LDA + Landauer transport run on Co solute at the fcc Cu Σ7 (321)[-111] STGB, occupying Cu lattice sites, 4.18 solutes per nm² (remark: the same calculation in r2SCAN missed its lab check on pure metals' clean boundaries; the solute hardly binds there; the solute's site lies off the boundary plane; the functionals differ widely on the added resistance; what a magnetic solute adds depends strongly on the functional; may not be converged) finished: specific resistance of the spin-up channel = 0.476 fΩ m², RA_↓ = 1.74 fΩ m²
PBEsol + Landauer transport run on Mn at the Sc site of the Σ3 (112) symmetric tilt grain boundary about [1-10] in L1₂ Al3Sc, GB solute coverage = 1.22 atoms nm⁻² (remark: the same calculation in r2SCAN missed its lab check on pure metals' clean boundaries; what a magnetic solute adds depends strongly on the functional; may not be converged) finished: specific resistance of the spin-up channel = 3.83 fΩ m², RA_↓ = 3.67 fΩ m²
LDA + Landauer transport run on MnP-type NiSi (111) twin boundary with Mn in place of Ni, GB solute coverage = 2.63 atoms nm⁻² (remark: the same calculation in r2SCAN missed its lab check on pure metals' clean boundaries; what a magnetic solute adds depends strongly on the functional; may not be converged) finished: specific resistance of the spin-up channel = 3.11 fΩ m², RA_↓ = 3.86 fΩ m²
r2SCAN + Landauer transport run on hcp Ru (11-24)[1-100] symmetrical tilt grain boundary containing Mn, occupying Ru lattice sites, 1.55 solutes per nm² (remark: this method missed its lab check on pure metals' clean boundaries; what a magnetic solute adds depends strongly on the functional; may not be converged) finished: specific resistance of the spin-up channel = 1.39 fΩ m², RA_↓ = 1.43 fΩ m²
LDA + Landauer transport run on Ni at the Σ9 symmetric tilt GB in fcc Rh with boundary plane (221) and tilt axis [1-10], occupying Rh lattice sites, 4.62 solutes per nm² (remark: the same calculation in r2SCAN missed its lab check on pure metals' clean boundaries; what a magnetic solute adds depends strongly on the functional; the functionals differ on the solute's moment; may not be converged; its magnetic state is unsure) finished: specific resistance of the spin-up channel = 0.928 fΩ m², RA_↓ = 0.928 fΩ m²